First-principles data

| Crystal | Method | Remark | Result |
|---|---|---|---|
| isolated Pt adatom on strained Cu(111) (in-plane εxx = εyy = −1.5%) | transition-state theory on RPBE with r2SCAN+rVV10's prefactor | not checked against measurements; only a scale, as the barrier is under 3 kT | surface-diffusion hop rate per path, lowest-barrier direction, 25 °C 5e+11 s⁻¹; surface-diffusion hop rate per path, lowest-barrier direction, 100 °C 6.5e+11 s⁻¹; surface-diffusion hop rate per path, lowest-barrier direction, 250 °C 8.8e+11 s⁻¹; surface-diffusion hop rate per path, lowest-barrier direction, 400 °C 1e+12 s⁻¹ |
| a single Co adatom on Rh(111) under 1.5% of biaxial tension | transition-state theory on PBEsol | not checked against measurements | surface-diffusion hop rate per path, lowest-barrier direction, 25 °C 2.3e+08 s⁻¹; surface-diffusion hop rate per path, lowest-barrier direction, 100 °C 1.6e+09 s⁻¹; surface-diffusion hop rate per path, lowest-barrier direction, 250 °C 1.4e+10 s⁻¹; surface-diffusion hop rate per path, lowest-barrier direction, 400 °C 4.8e+10 s⁻¹ |
| single Ru adatom on monolayer MoSe₂ | transition-state theory on HSE06//r2SCAN+rVV10 | the same calculation in r2SCAN+rVV10 missed its lab check on barriers; the prefactor is assumed, and may be tenfold off | surface-diffusion hop rate per path, lowest-barrier direction, 25 °C 0.014 s⁻¹; surface-diffusion hop rate per path, lowest-barrier direction, 100 °C 15 s⁻¹; surface-diffusion hop rate per path, lowest-barrier direction, 250 °C 48000 s⁻¹; surface-diffusion hop rate per path, lowest-barrier direction, 400 °C 4.5e+06 s⁻¹ |
| single Zn adatom on monolayer WSe₂ | transition-state theory on HSE06//r2SCAN+rVV10 with r2SCAN+rVV10's prefactor | the same calculation in r2SCAN+rVV10 missed its lab check on barriers; only a scale, as the barrier is under 3 kT | surface-diffusion hop rate per path, lowest-barrier direction, 25 °C 3.5e+11 s⁻¹; surface-diffusion hop rate per path, lowest-barrier direction, 100 °C 3.9e+11 s⁻¹; surface-diffusion hop rate per path, lowest-barrier direction, 250 °C 4.4e+11 s⁻¹; surface-diffusion hop rate per path, lowest-barrier direction, 400 °C 4.7e+11 s⁻¹ |
| a single Ga adatom on Ru(0001) | transition-state theory on RPBE with r2SCAN+rVV10's prefactor | the same calculation in r2SCAN+rVV10 missed its lab check on barriers | surface-diffusion hop rate per path, lowest-barrier direction, 25 °C 1.8e+10 s⁻¹; surface-diffusion hop rate per path, lowest-barrier direction, 100 °C 4.9e+10 s⁻¹ |
| isolated Co adatom on clean wurtzite ZnO(101̄0) | transition-state theory on HSE06//r2SCAN+rVV10 with r2SCAN+rVV10's prefactor | the same calculation in r2SCAN+rVV10 missed its lab check on barriers; functionals disagree on its spin | surface-diffusion hop rate per path, lowest-barrier direction, 25 °C 15000 s⁻¹; surface-diffusion hop rate per path, lowest-barrier direction, 100 °C 700000 s⁻¹; surface-diffusion hop rate per path, lowest-barrier direction, 250 °C 5.8e+07 s⁻¹; surface-diffusion hop rate per path, lowest-barrier direction, 400 °C 6.7e+08 s⁻¹ |
| isolated Bi adatom on Pt(100) | transition-state theory on RPBE with r2SCAN+rVV10's prefactor | the same calculation in r2SCAN+rVV10 missed its lab check on barriers | surface-diffusion hop rate per path, lowest-barrier direction, 25 °C 0.00019 s⁻¹; surface-diffusion hop rate per path, lowest-barrier direction, 100 °C 0.31 s⁻¹; surface-diffusion hop rate per path, lowest-barrier direction, 250 °C 1400 s⁻¹; surface-diffusion hop rate per path, lowest-barrier direction, 400 °C 150000 s⁻¹ |
| isolated Cr adatom on Ta(100) | transition-state theory on PBEsol with r2SCAN+rVV10's prefactor | the same calculation in r2SCAN+rVV10 missed its lab check on barriers; functionals disagree on its spin | surface-diffusion hop rate per path, lowest-barrier direction, 25 °C 2.7e-05 s⁻¹; surface-diffusion hop rate per path, lowest-barrier direction, 100 °C 0.073 s⁻¹; surface-diffusion hop rate per path, lowest-barrier direction, 250 °C 590 s⁻¹; surface-diffusion hop rate per path, lowest-barrier direction, 400 °C 87000 s⁻¹ |
| a single W adatom on Nb(110) | transition-state theory on PBEsol with r2SCAN+rVV10's prefactor | the same calculation in r2SCAN+rVV10 missed its lab check on barriers | surface-diffusion hop rate per path, lowest-barrier direction, 25 °C 420 s⁻¹; surface-diffusion hop rate per path, lowest-barrier direction, 100 °C 35000 s⁻¹; surface-diffusion hop rate per path, lowest-barrier direction, 250 °C 5.4e+06 s⁻¹; surface-diffusion hop rate per path, lowest-barrier direction, 400 °C 8.9e+07 s⁻¹ |
| a single C adatom on Zn(0001) | transition-state theory on RPBE | the same calculation in r2SCAN+rVV10 missed its lab check on barriers; the adatom is partly embedded, or the surface buckles under it; the prefactor is assumed, and may be tenfold off | surface-diffusion hop rate per path, lowest-barrier direction, 25 °C 120000 s⁻¹; surface-diffusion hop rate per path, lowest-barrier direction, 100 °C 5.2e+06 s⁻¹; surface-diffusion hop rate per path, lowest-barrier direction, 250 °C 4.3e+08 s⁻¹; surface-diffusion hop rate per path, lowest-barrier direction, 400 °C 5.3e+09 s⁻¹ |